Simulation summary

dielectric-dependent r²SCAN hybrid on r²SCAN geometries predicts that the 90° Shockley partial dislocation in silicon carbide [F$\bar{4}$3m, no. 216] (Burgers vector 1/6⟨112⟩, line along ⟨110⟩, glide plane (111), core structure: glide set, with the double-period reconstruction, dipole array with cores 15 Å apart) (remark: not checked against measurements) has a total energy per unit length of dislocation line, E$_{core}$ + E$_{el}$ + E$_{SF}$, C/Si core average of 1.373 eV/Å.